First-principles data

At the PET-OMat-S (machine-learned potential) level, a Zn-for-Cu substitution in NiCuAl2 in #225 (1 in 8) shows a substitution energy of 0.83 eV.
At the r2SCAN+SOC level, a Pd-for-Ag substitution in Mg3La4Ag in #123 (1 in 4) (remark: doubtful: it includes the strain energy of another functional's geometry) shows a substitution energy of -1.01 eV.
According to hybrid DFT (HSE06), a S-for-Se substitution (4-fold site) in Rh4InSe8 in #119 (1 in 16) (remark: doubtful: it includes the strain energy of another functional's geometry) has a substitution energy of -0.06 eV.
At the DFT (LDA) level, I substituting for S in K2Na2SSe in P4mm (1 in 4) (remark: doubtful: it includes the strain energy of another functional's geometry) shows a substitution energy of 1.16 eV.
At the hybrid DFT (HSE06) level, a Li-for-Cu substitution in CaLaCuTe3 in #63 (1 in 6) (remark: doubtful: it includes the strain energy of another functional's geometry) shows a substitution energy of -1.19 eV.
According to DFT (r2SCAN), a Nb-for-Ti substitution (6-fold site) in Ti2Ni in #227 (1 in 16) has a substitution energy of 0.55 eV.
At the mBEEF level, a P-for-N substitution in Ca4Sn2N in #141 (1 in 4) (remark: doubtful: it includes the strain energy of another functional's geometry) shows a substitution energy of 0.58 eV.
According to hybrid DFT (HSE06), a Se-for-Ge substitution in β-Ge3N4 in #176 (1 in 18) has a substitution energy of 5.86 eV.
At the hybrid DFT (HSE06) level, a Cd-for-Mg substitution in MgRhPdZn in #216 (1 in 8) shows a substitution energy of 0.97 eV.
According to DFT (r2SCAN), Cl substituting for O in LiBi3O4At2 in C2 (1 in 12) (remark: doubtful) has a substitution energy of 2.50 eV.
According to vdW-DF-C09, Zn substituting for Pt in fluorite-type PtSn2 in Fm-3m (1 in 8) (remark: doubtful: it includes the strain energy of another functional's geometry) has a substitution energy of 1.59 eV.
According to DFT (r2SCAN), a Be-for-Zn substitution in Zn2SiO4 phase II (1 in 8) has a substitution energy of -2.10 eV.